* MnFe₃Cr₂(PO₄)₆ (space group P1, no. 1): r²SCAN+U Js 0.028 T
* Ag₆MnGeS₈ (space group F4̄3m, no. 216): r2SCAN meta-GGA Js 0.049 T, spin polarization at EF 50 %
* CaBiMnO5 (space group P21/c): r²SCAN+U Js 0.19 T
* PbVF₆ (space group P1̄, no. 2): r²SCAN+U Js 0.097 T
* Ca₃AuSb (space group P2₁/m, no. 11): r²SCAN+rVV10 Js 0.026 T, spin polarization at EF 29 %
* KMnCrF₆ (space group P3̄1c, no. 163): r²SCAN+U Js 0.65 T
* Hf₄CoGe (space group P4/mcc, no. 124): r2SCAN meta-GGA Js 0.008 T, spin polarization at EF 3 %
* MoCoP (space group P-62m): r2SCAN meta-GGA Js 0.064 T, spin polarization at EF -21 %
* WCl5 (space group C2/m): r²SCAN+U+rVV10 Js 0.076 T
* Fr2Cr3Se6 (space group C2/m): r²SCAN+rVV10 Js 0.31 T, spin polarization at EF 67 %
* Y₆NpO₁₂ (space group R3̄, no. 148): r2SCAN meta-GGA Js 0.044 T
* Sc₃AgAl (space group Cmcm, no. 63): r2SCAN meta-GGA Js 0.17 T, spin polarization at EF 27 %
* TlNpO3 (space group P4/mbm): r2SCAN meta-GGA Js 0.29 T
* Sc₂Fe₃Ge₄ (space group Fmmm, no. 69): r2SCAN meta-GGA Js 0.54 T, spin polarization at EF 21 %
* Ra₄UN₄ (space group C2/m, no. 12): r²SCAN+rVV10 Js 0.016 T, spin polarization at EF 23 %
* Ba₆Bi₂AsSe (space group P2₁/c, no. 14): r²SCAN+rVV10 Js 0.026 T, spin polarization at EF 91 %
* MgNi₃B (space group Pm3̄m, no. 221): r2SCAN meta-GGA Js 0.11 T, spin polarization at EF -5 %
* CoPt₅ (space group C2/m, no. 12): r2SCAN meta-GGA Js 0.53 T, spin polarization at EF -23 %
* HfFe₂Pd₉ (space group P4/mmm, no. 123): r2SCAN meta-GGA Js 0.59 T, spin polarization at EF -26 %
* Eu2RuH6 (space group Fm-3m): r2SCAN meta-GGA Js 1.57 T
* CrWO₄ (space group P2₁/c, no. 14): r²SCAN+U Js 0.72 T
* Ni₃Pt₃Al₂ (space group Pmmm, no. 47): r2SCAN meta-GGA Js 0.20 T, spin polarization at EF -52 %
* Mg5TiAu6 (space group Immm): r2SCAN meta-GGA Js 0.026 T, spin polarization at EF 7 %
* Ag₆MnCl₁₂ (space group R3̄, no. 148): r²SCAN+U+rVV10 Js 0.030 T, spin polarization at EF 33 %